First-principles data

SrCu3Ge2 in C2/m was studied in DFT-HSE06, where its density of states within about 0.4 eV of the Fermi energy equals 0.324 states/eV per atom.
Se substituting for As in In5GaAsSb5 in P3m1 (1 in 4) was studied in DFT-r2SCAN, where its substitution energy E_sub equals -0.15 eV.
the Ti-Rh-Co-Ir compound Ti3RhCo2Ir6 in P2/m, monoclinic was studied in DFT (LDA), where its theoretical band gap equals 0.00 eV.
Within DFT-r2SCAN, Vac_P^0 (site 2 of 3) in Ga6P3As2Sb in Pm, monoclinic (simulation box of 24 atoms) is found to have an average nearest-neighbor outward relaxation at the defect site of -0.227 Å and a maximum host-atom displacement of 1.057 Å.
Vac_Ag^0 in Pt-Ag compound Pt4Ag in R-3m, rhombohedral (supercell of 35 atoms, under silver-rich conditions) was studied in vdW-DF2 (remark: doubtful: it includes the strain energy of another functional's geometry), where its energy of formation equals -0.71 eV.
The (0 1 0) facet of calcium zirconium trioxide (CaZrO3) in Cmcm, orthorhombic (5.2-Å-thick slab) was studied in r2SCAN+D3(BJ), where its CBM depth below vacuum equals 1.07 eV.
Pd_Au (site 1 of 5) in Au-In-Sn compound Au5In9Sn in Cm, monoclinic (1 in every 15 substituted) was studied in DFT-HSE06, where its substitution energy E_sub equals -0.81 eV.
Within SG4, Ca_Mg in rubidium magnesium zinc selenide (Rb2MgZn2Se4) in C2/m, monoclinic (1 in every 4 substituted) (remark: doubtful: it includes the strain energy of another functional's geometry) is found to have a substitution energy E_sub of -1.46 eV.
Within optB88-vdW, Zr2Ti4TaMoGe4 in I4mm (remark: doubtful: it includes the strain energy of another functional's geometry) is found to have an energy relative to the composition-weighted average of ZrTi2TaGe2 and ZrTi2MoGe2 in their P4mm forms of 3.549 meV per atom.
In substituting for Al (3-fold site) in IrAl3 in P63/mmc (16.7% In) was studied in DFT-PBEsol, where its density of states within about 0.4 eV of the Fermi energy equals 0.254 states/eV per atom.
Within r2SCAN+rVV10, Cu_As in cadmium diarsenide (CdAs2) in I4_122, tetragonal (1 in every 16 substituted) is found to have a substitution energy E_sub of 1.82 eV.
the Hf-Ti-Pt-Ni compound HfTiPt3Ni3 in Fmmm, orthorhombic was studied in MACE-MPA-0 (machine-learned potential), where its formation enthalpy equals -0.77 eV atom⁻¹.
Within DFT-r2SCAN, Vac_Mo^0 (next to 6 Mo and 6 Pt) in Mo-Pt compound Mo5Pt4 in I4/mmm, tetragonal (simulation box of 27 atoms) is found to have a density of states within about 0.4 eV of the Fermi energy of 0.839 states/eV per atom.
the Mg-In compound Mg7In2 in P-31m, trigonal was studied in PBEsol+D3(BJ), where its theoretical band gap equals 0.00 eV.
Vac_O^0 (site 2 of 4) in CaMnGe2O7 in C2, monoclinic (simulation box of 33 atoms) was studied in DFT-HSE06, where its maximum host-atom displacement equals 0.341 Å.
Within DFT-r2SCAN, the La-Zn-Cd-Ga compound La2Zn2CdGa2 in C2/m, monoclinic is found to have an average bond length from Zn to its 2 closest atoms of 2.610 Å and an average bond length from Cd to its 2 closest atoms of 2.710 Å.
Within r2SCAN+D3(BJ)-ATM, Va_O^0 (site 5 of 8) in magnesium vanadium oxide (MgV4O8) in Pm, monoclinic (26-atom simulation cell, with respect to the elemental phases) (remark: doubtful: it includes the strain energy of another functional's geometry) is found to have an energy of formation of 5.60 eV.
The (11-20) facet of Cd3Hg2STe4 in R3m, rhombohedral (4.5-Å-thick slab) was studied in PET-OMat-S (machine-learned potential), where its specific surface energy equals 0.11 J m-2.
Within DFT-PBEsol, the (10-11) facet of Ca-Mg compound CaMg3 in P6_3/mmc, hexagonal (7.9-Å-thick slab) is found to have a density of states within about 0.2 eV of the Fermi energy of 0.760 states/eV per atom.
Within rVV10, NbSe2H in R3m, rhombohedral is found to have a volume of 17.4 Å³/atom.
Within PBEsol+DMFT, MgCrAlO4 spinel in Imma, orthorhombic is found to have a largest persistent d-electron local moment in the paramagnet of 2.904 Bohr magnetons and a max. instantaneous d moment of 3.030 Bohr magnetons.
Ru_W in scheelite-type barium tungsten oxide in I4_1/a, tetragonal (1 in every 4 substituted) was studied in DFT-HSE06 (remark: doubtful), where its theoretical largest Eg near the Fermi energy equals 2.533 eV.
the Mg-Co-Sn compound MgCoSn in P4/nmm, tetragonal was studied in DFT-HSE06, where its density of states within about 0.4 eV of the Fermi energy equals 0.253 states/eV per atom, its spin polarization P close to the Fermi level equals 5.42 % and its largest single-site spin moment (m_max) equals 2.075 Bohr magnetons.
Within r2SCAN+SOC, Li_Zn (site 3 of 3) in Sc-Au-Zn compound Sc4AuZn3 in P4/mmm, tetragonal (1 in every 12 substituted) is found to have a substitution energy E_sub of 0.95 eV.
Within vdW-DF3-opt1, Ca2Pd3Ga in R-3m is found to have a formation enthalpy of -0.83 eV atom⁻¹.
In_Al^0 (site 2 of 3) in indium gallium aluminum antimonide (In2Ga3Al3Sb8) in P1, triclinic (32-atom simulation cell, with respect to the elemental phases) was studied in PET-MAD-S 1.6+D3(BJ) (machine-learned potential), where its energy of formation equals 0.11 eV.
The (1 1 0) facet of calcium silver fluoride (CaAgF4) in I4_1/a, tetragonal (8.1-Å-thick slab) was studied in DFT-r2SCAN, where its average distance from each atom to its closest neighbor equals 2.100 Å, its slab thickness between the outermost nuclei equals 8.257 Å and its shortest interatomic distance equals 1.995 Å.
Ti_Pt^0 in titanium platinum nickel silicide (Ti3Pt2NiSi3) in Imm2, orthorhombic (simulation box of 36 atoms) was studied in DFT-r2SCAN, where its cell spin magnetic moment equals 4 Bohr magnetons and its largest single-site spin moment (m_max) equals 1.235 Bohr magnetons.
Within HISS, the (010) surface of Rh5Cu in C2/m (3.8 Å film) is found to have a density of states within about 0.2 eV of the Fermi energy of 0.821 states/eV per atom.
Within SevenNet-l3i5 (machine-learned potential), the (1 1 0) facet of Hf-Ti-Pd compound HfTi3Pd2 in P4mm, tetragonal (4.4-Å-thick slab) is found to have a specific surface energy of 1.22 J m-2.
Within DFT-r2SCAN, In substituting for V in MgVO3 in Cmcm (1 in 6) is found to have an a-axis lattice constant of 5.272 Å, a b-axis length of 10.23 Å, a lattice parameter c of 5.246 Å, a mean nearest-neighbor distance dNN of the dopant site of 1.900 Å and an atomic volume change ΔΩ/Ω0 of 2.039 %.
Within DFT-PBEsol, As_S (site 3 of 3) in MgCdSSe in P3m1, trigonal (1 in every 9 substituted) is found to have a cell spin magnetic moment of 1 Bohr magnetons and a largest single-site spin moment (m_max) of 0.323 Bohr magnetons.